{"compound": "PbSnTi6", "space_group": "F4132", "system": "2 + 2 superlattice", "method": "r2SCAN", "near-Fermi-level density of states (DOS, window half-width ≈ 0.4 eV) [states/eV per atom]": 1.312}